DFT results

formula	theory	remark	log10 of the forward rate constant in s⁻¹ (200 °C)	log10 of the forward rate constant in s⁻¹ (300 °C)	log10 of the forward rate constant in s⁻¹ (400 °C)	log10 of the backward rate constant in s⁻¹ (300 °C, per site at unit coverages)	log10 of the reaction probability per collision from the gas (300 °C)
N-N bond scission in adsorbed N₂ to give 2 N* on Ru(101̄5)	harmonic transition-state theory on r²SCAN+rVV10//rev-vdW-DF2	the same calculation in rev-vdW-DF2 missed its lab check on barriers	6.8	7.9	8.7	-4.1	0.0